Task: estimate the r2SCAN meta-GGA result for a neutral Zn-site vacancy (V_Zn) in ZnMg4Sr (Pmma) (48-atom cell).
Answer: density of states within about 0.4 eV of the Fermi energy 0.459 states/eV per atom

Task: estimate the r2SCAN meta-GGA result for NiPdTe (0 1 0) (Pnma) (5.6 Å film).
Answer: nearest-neighbor distance averaged over all atoms 2.531 Å, film thickness t from the outermost nuclear positions 4.112 Å and minimum nearest-neighbour distance 2.452 Å

Q: What does PET-OMat-S (machine-learned potential) give for W2VSi6 (Immm) (remark: without LO-TO splitting)?
A: The highest-frequency Γ mode without LO–TO splitting is 443 1/cm.

Task: estimate the vdW-DF result for Al4CoRh5 (1 1 0) (P4/mmm) (4.2 Å film).
Answer: workfunction 4.65 eV

Task: estimate the BEEF-vdW result for Au3Mn (1 0 0) (I4/mmm) (6.0 Å film).
Answer: magnetic moment 1.08 μB/atom

Q: What does HSE06 hybrid DFT give for CuGa2Te4 (I-42m)?
A: The density of states within about 0.4 eV of the Fermi energy is 0.375 states/eV per atom.

Q: What does DFT-LDA give for the (100) surface of BaCoRhGe2 (I-4m2) (6.1 Å film)?
A: The density of states within about 0.2 eV of the Fermi energy is 0.505 states/eV per atom.

Q: What does HSE06 hybrid DFT give for ZnMgSe2 (Pm)?
A: The V/N is 24.7 A^3/atom.

Task: estimate the r²SCAN+rVV10 result for the neutral H interstitial (H_i) in SrBaSe2O6 (R-3) (30-atom cell, from the pure elements).
Answer: energy of formation 0.48 eV

Q: What does PET-OMat-S (machine-learned potential) give for a Sn dopant on a Si site (Sn_Si) in wurtz-stannite HgCu2SiSe4 (1 in 4)?
A: The substitution energy E_sub is 0.23 eV.

Task: estimate the MS2 result for Nb2Sr2BaO8 (R3m) (remark: doubtful: it includes the strain energy of another functional's geometry).
Answer: formation enthalpy -2.92 eV per atom

Q: What does MS-PBEl give for a Te dopant on a Cl site (Te_Cl) (site 1 of 2) in AuCs4HCl2 (P2/m) (1 in 8)?
A: The calculated largest Eg near the Fermi energy is 2.469 eV and the calculated ε(lowest unoccupied) − ε(highest occupied) is 0.321 eV.